PBE0 predicts that Sr24Ca7MnO32 in R3m has a computed electronic band gap of 5.11 eV.
the study of doping limits (r2SCAN, against HSE06's band edges) predicts that K2SnTe3 in Cmce has an n-type doping limit below the CBM of 0.36 eV and an EF − EV at the p-type doping limit of 0.02 eV.
r²SCAN predicts that Co47PdGa16 in Fmm2 has a highest magnetic moment on any atom of 1.85 Bohr magnetons, a magnetisation μ0M of 1.21 T, a magnitude of the spin polarisation P at the Fermi energy of 60 % and a magnetic energy difference ΔE = E_other − EFM (lowest-energy other order) of 15 meV per magnetic atom.
r2SCAN+rVV10 gives AuSiP in R3m a density of 7.07 g cm⁻³, an energy relative to competing phases of -97 meV per atom and a cohesive energy of 4.26 eV per atom.
r2SCAN+rVV10 gives Na12Cd7In in Cm a bulk modulus K of 17 GPa.
LDA predicts that the (10-12) surface of ScWSi in P-62m has a surface energy γ of 2.37 J/m^2.
r2SCAN+rVV10 predicts that K2S in P63/mmc has a density of 2.21 g cm⁻³, an energy relative to competing phases of 41 meV per atom and a cohesive energy of 2.87 eV per atom. When K2S (C1 (antifluorite), Fm-3m) is measured, the density is 1.805 g/cm³. When K2S (Fm-3m) is measured, the cohesive energy is 199.9 kcal/mol (experimental atomization energy per formula unit).
r2SCAN+rVV10 gives C6H14O4N4S in C2/c a mean atomic volume of 8.3 Å3/atom.
r²SCAN gives Ta2Nb2C3 in C2/m a density of 11.11 g cm⁻³, an energy relative to competing phases of 10 meV per atom, a cohesive energy of 8.07 eV per atom and a DOS at EF of 0.36 per eV per atom.
r²SCAN gives Sr5CdNb36O96 in C2 a heat of formation of -2.93 eV per atom.
r²SCAN predicts that Ag2TiTeO6 in R3 (remark: no self-trapped carrier was found) has a self-trapping energy of the electron polaron of 0.00 eV and a self-trapping energy EST of an electron polaron on a metal or metalloid atom of 0.00 eV.
r²SCAN predicts that TiSnS2 in R-3m has a mean atomic volume of 21.3 Å3/atom.
r²SCAN predicts that MgZn3S4 in P-43m has a bulk modulus K of 73 GPa.
r²SCAN gives BaSn2S5 (012) in Pccn a surface energy γ of 0.33 J/m^2.
r²SCAN predicts that K3BiTe3 (310) in P213 has a surface energy γ of 0.24 J/m^2.
r²SCAN gives Ca7MgPt24O48 in Cmmm a heat of formation of -1.23 eV per atom.
r²SCAN gives LuTi2Ga4 in I4/mmm a shear modulus G of 66 GPa and a Young's modulus of 164 GPa.
r²SCAN gives Mg4O(AsO4)2 in P21/c a STH binding energy of 0.81 eV and a self-trapped hole level depth of 2.38 eV.
r²SCAN predicts that a dilute Hf solute in TiTa2C3 in Immm has a dissolution energy of hafnium of -2.17 eV, a Hf dissolution enthalpy under solute-saturated conditions of 0.15 eV and a ΔV per Hf atom of 4.3 Å3.
r²SCAN predicts that Pd13Ga5 in C2/m has a shear modulus G of 53 GPa and a Young's modulus of 144 GPa.
r2SCAN (on a learned potential's structures, which DFT didn't relax again where its forces were small, with any size correction from that potential's own relaxations) predicts that α-SrAl2O4 has a diffusion barrier of interstitial copper along the most favourable path of 1.433 eV.
r²SCAN predicts that Sc6CoNi2 in Immm has a surface energy for the energetically favored orientation and termination of 1.12 J/m^2 and a work function Φ for the most stable facet and termination of 3.36 eV.
r²SCAN gives a zinc interstitial in Sc3HfN4 in Cmmm an E_bind (single Zn interstitial) of -7.30 eV, a voltage on addition of one Zn atom of -3.65 V, a change in cell volume induced by one extra zinc atom of 15.3 Å3 and a difference in total cell magnetic moment (with minus without one interstitial Zn atom) of 0.00 Bohr magnetons.
PBE0 predicts that Li8TaNb7O24 in R3 has a mean atomic volume of 10.5 Å3/atom.